{"formula": "Bi2Mo5O18", "sg": "C2", "xc": "r²SCAN+rVV10", "ρ [g/cm3]": 5.09, "energy above the lowest-energy combination of other phases [meV atom⁻¹]": 83, "cohesive energy [eV atom⁻¹]": 5.34}